DFT results

With PBEsol ΔSCF on r²SCAN+rVV10 geometries, we obtain for a surface Ge atom (bonded to 3 Ge, and to C of the adsorbate; 0.7 Å below the adsorbate-free surface's top heavy atom) beside intact adsorbed CO on bare Ge(100), with buckled dimers (p(2×2)) (coverage 0.78 per nm²) (remark: a 3p hole stands in for the 3d one) a core-level Ge 3d5/2 binding energy (from the vacuum level of the adsorbate-free surface, calibrated to one measured line) of 34.29 eV and a core-level Ge 3d5/2 binding-energy shift (relative to the substrate's own line) of 0.47 eV.

Calculations on a surface Ge atom (bonded to H and 2 Ge, and to Al of the adsorbate; 0.3 Å above the adsorbate-free surface's top heavy atom) beside reacted Al(NMe2)3 (inserted into a surface Ge-Si bond) on H:Si$_{0.5}$Ge$_{0.5}$(100)-(2×1) with both atoms of every dimer singly H-terminated (surface concentration Γ = 0.82 nm⁻²) with r²SCAN ΔSCF on r²SCAN+rVV10 geometries (remark: its lab check passed, but had no case like this; one random arrangement of the alloy; a 3p hole stands in for the 3d one; other products may be lower) yield a core-level Ge 3d5/2 binding energy (from the vacuum level of the adsorbate-free surface, calibrated to one measured line) of 33.42 eV, a core-level Ge 3d5/2 binding-energy shift (relative to the substrate's own line) of -0.21 eV, an initial-state part of the Ge 3d5/2 shift (relative to the substrate's own line) of -0.44 eV and a final-state (screening) part of the Ge 3d5/2 shift (relative to the substrate's own line) of 0.23 eV.